RuTi (Pm-3m, no. 221), O_{i}, under 1 bar of O2, if no compound forms | r²SCAN+rVV10 on rescaled r²SCAN geometries (remark: not checked against measurements; beyond the dilute limit, so only a formal value) | log10 of the solubility in O atoms per host atom (100 °C) 17.5 | log10 of the solubility in O atoms per host atom (400 °C) 7.8 | log10 of the solubility in O atoms per host atom (800 °C) 3.4